Calculated properties

NiHf$_{3}$ (P6$_{3}$/mmc, No. 194), at 5 gigapascals by PW91 → density of states within about 0.2 eV of the Fermi level 1.059 states/eV per atom
TiPS$_{3}$ (R-3, No. 148), +1% (0001) biaxial strain by PBE+D3(BJ) → density of states within about 0.2 eV of the Fermi level 0.463 states/eV per atom, spin polarisation near the Fermi level 5.13 %, largest spin moment on one atom 0.494 μB, energy relative to the unstrained cell 1.538 meV/atom, mean in-plane stress, positive in tension 1.445 GPa
Ru$_{2}$PbBaO$_{6}$ (I-42m, No. 121) by DFT (r2SCAN) → density of states within about 0.2 eV of the Fermi level 0.278 states/eV per atom, spin polarisation near the Fermi level -68.27 %, largest spin moment on one atom 1.487 μB
CSi$_{2}$ (P-3m1, No. 164) by DFT-PBEsol → density of states within about 0.2 eV of the Fermi level 0.251 states/eV per atom
A15 GaMo$_{3}$, +2.4% (110) biaxial strain by DFT-PBEsol → density of states within about 0.2 eV of the Fermi level 0.469 states/eV per atom, energy relative to the unstrained cell 21.72 meV/atom, mean in-plane stress, positive in tension 9.748 GPa
TaAs (F-43m, No. 216) by DFT-PBEsol → density of states within about 0.2 eV of the Fermi level 1.110 states/eV per atom, energy relative to the I41md structure 1182 meV/atom
Zn$_{4}$HfLa$_{2}$Ca (R-3m, No. 166), +1% [0001] uniaxial strain by SCAN → density of states within about 0.2 eV of the Fermi level 0.934 states/eV per atom
TiRuS$_{4}$ (Cmmm, No. 65), at 7.5 gigapascals by DFT-PBE → density of states within about 0.2 eV of the Fermi level 0.606 states/eV per atom
beta-AlLi (Fd-3m, No. 227), +2% [001] uniaxial strain by PBE+D3(BJ) → density of states within about 0.2 eV of the Fermi level 0.155 states/eV per atom, mean Fermi velocity 5.901 10⁵ m/s, energy relative to the unstrained cell 0.774 meV/atom, uniaxial stress, positive in tension 0.927 GPa
ordered Hf$_{0.25}$Zr$_{0.75}$Si (Pm, No. 6), keeping the HfTi$_{3}$Si$_{4}$ lattice by DFT-PBEsol → density of states within about 0.2 eV of the Fermi level 0.217 states/eV per atom
ReNbS$_{4}$ (P-6m2, No. 187) by rev-vdW-DF2 → density of states within about 0.2 eV of the Fermi level 0.767 states/eV per atom
MoN (P6$_{3}$/mmc, No. 194), +0.8% (10-10) biaxial strain by DFT-PBE → density of states within about 0.2 eV of the Fermi level 0.407 states/eV per atom, energy relative to the unstrained cell 2.959 meV/atom, mean in-plane stress, positive in tension 5.769 GPa
Co$_{6}$MoTa (P4/mmm, No. 123) by WC → density of states within about 0.2 eV of the Fermi level 0.985 states/eV per atom, largest spin moment on one atom 0.000 μB
CuHP$_{2}$O$_{6}$ (R32, No. 155) by PBE+D3(BJ) (remark: doubtful) → density of states within about 0.2 eV of the Fermi level 0.104 states/eV per atom
PbSnO2S (P4/mmm), on the lattice of BaSnO2S by DFT (r2SCAN) (remark: doubtful) → density of states within about 0.2 eV of the Fermi level 0.055 states/eV per atom
Ga$_{2}$Zn$_{3}$Pt$_{3}$ (Pmm2, No. 25) by DFT-PBE → density of states within about 0.2 eV of the Fermi level 0.420 states/eV per atom
RuTiLa$_{2}$O$_{6}$ (P4/mmm, No. 123) by PW91 → density of states within about 0.2 eV of the Fermi level 0.252 states/eV per atom
FeCo$_{3}$ (Pm-3m, No. 221) by RPBE → density of states within about 0.2 eV of the Fermi level 0.931 states/eV per atom, mean Fermi velocity 3.689 10⁵ m/s, spin polarisation near the Fermi level -67.26 %, largest spin moment on one atom 2.779 μB
TaW4Mo3 (Cmmm) by WC → density of states within about 0.2 eV of the Fermi level 0.465 states/eV per atom
Hg2SSe (R-3m), on the lattice of Pb2SSe by DFT (LDA) → density of states within about 0.2 eV of the Fermi level 0.563 states/eV per atom, mean Fermi velocity 5.010 10⁵ m/s, elastic constant C11 43.03 GPa, elastic constant C12 18.71 GPa, elastic constant C13 10.32 GPa, elastic constant C33 51.14 GPa
AuO2F6 (P-1), -3% uniaxial strain along [100] by PBEsol+D3(BJ) (remark: doubtful: the average over energy may be far from the value at the Fermi level itself, and can even change the other way) → density of states within about 0.2 eV of the Fermi level 0.895 states/eV per atom
AlAgNi$_{2}$ (Fm-3m, No. 225), keeping the Ni$_{2}$GaAl lattice by MS2 → density of states within about 0.2 eV of the Fermi level 0.546 states/eV per atom, mean Fermi velocity 5.273 10⁵ m/s, largest spin moment on one atom 0.001 μB
LaAsP$_{2}$ (C2/m, No. 12), +3% (010) biaxial strain by DFT-PBEsol → density of states within about 0.2 eV of the Fermi level 0.438 states/eV per atom, energy relative to the unstrained cell 16.49 meV/atom, mean in-plane stress, positive in tension 4.162 GPa
Mo$_{3}$Al (R-3m, No. 166) by TPSS → density of states within about 0.2 eV of the Fermi level 0.819 states/eV per atom, mean Fermi velocity 4.291 10⁵ m/s
NiCo$_{2}$Si$_{6}$ (P-3m1, No. 164) by DFT (LDA) → density of states within about 0.2 eV of the Fermi level 0.237 states/eV per atom
Hf3Zr2N5 (R-3m), +2% biaxial strain in the (0001) plane by DFT (r2SCAN) → density of states within about 0.2 eV of the Fermi level 0.315 states/eV per atom
VTiGe$_{2}$ (Pmm2, No. 25), strained +1.5% in shear between [001] and [010] by DFT-PBE → density of states within about 0.2 eV of the Fermi level 0.671 states/eV per atom, mean Fermi velocity 3.899 10⁵ m/s, energy relative to the unstrained cell 1.040 meV/atom, shear stress 1.445 GPa
Ag$_{6}$AuPd (P4/mmm, No. 123), -3% [001] uniaxial strain by MS2 → density of states within about 0.2 eV of the Fermi level 0.237 states/eV per atom
SnAgAu$_{2}$ (P-6m2, No. 187), +0.8% (0001) biaxial strain by BLYP → density of states within about 0.2 eV of the Fermi level 0.486 states/eV per atom, mean Fermi velocity 7.522 10⁵ m/s, energy relative to the unstrained cell 0.270 meV/atom, mean in-plane stress, positive in tension 0.428 GPa
ordered BiTe$_{0.25}$Se$_{0.75}$ (R-3m, No. 166), -1% (0001) biaxial strain by DFT-PBEsol → density of states within about 0.2 eV of the Fermi level 0.543 states/eV per atom, energy relative to the unstrained cell 1.581 meV/atom, mean in-plane stress, positive in tension -0.867 GPa
TaCrN2 (P4/mmm), +4.5% biaxial strain in the (001) plane, other dimensions held by DFT (LDA) → density of states within about 0.2 eV of the Fermi level 0.492 states/eV per atom, mean Fermi velocity 5.719 10⁵ m/s, spin polarisation near the Fermi level 9.77 %, largest spin moment on one atom 2.416 μB
ordered Ta$_{0.5}$Nb$_{0.5}$O$_{2}$ (Cmmm, No. 65), at 9 gigapascals by DFT-PBEsol → density of states within about 0.2 eV of the Fermi level 0.454 states/eV per atom